DFT results

formula	system	functional	hydrogen–nitrogen bond distance in the defect center [Å]
α-gallium(III) nitride	Fe–H defect pair (Fe_Ga–H_i), C3v-symmetric defect, net charge +1	PBEsol at r2SCAN's lattice	1.033